First-principles data

DFT (r2SCAN) predicts that the (101) surface of D022 NbAl3 (I4/mmm) (ending in half a plane of Al over Al and Nb) has a work function φ of 4.44 eV.
DFT (r2SCAN) predicts that the (100) surface of NiGe2 (nickel germanide) (Cmce) (Ni-terminated, with 2 Ge beneath) has a work function φ of 4.36 eV.
DFT (r2SCAN) gives the (102) surface of Er2RuIn (P4/mmm) (ending in Er over RuIn) a work function φ of 3.40 eV.
DFT (r2SCAN) gives the (0001) surface of Zr5Sn3Si (zirconium tin silicide) (P63/mcm) (Zr2Si-terminated, with Zr3Sn3 beneath) a work function φ of 3.08 eV.
DFT (r2SCAN) gives the (101) surface of Sc-Fe-Al compound ScFe4Al8 (I4/mmm) (Al-terminated, with Al and Fe2Al2 beneath) a work function φ of 4.20 eV.
DFT (r2SCAN) predicts that the (010) surface of Sr2LaPtO6 (P21/c) (ending in O over O and Sr) has a work function φ of 4.81 eV.
DFT (r2SCAN) gives the (11-20) surface of Sc8Se (P-62m) (ending in 2 Sc over Sc) a work function φ of 3.39 eV.
DFT (r2SCAN) gives the (110) surface of A15 Nb3Pt (Nb-terminated, with Nb and Pt beneath) a work function φ of 3.99 eV.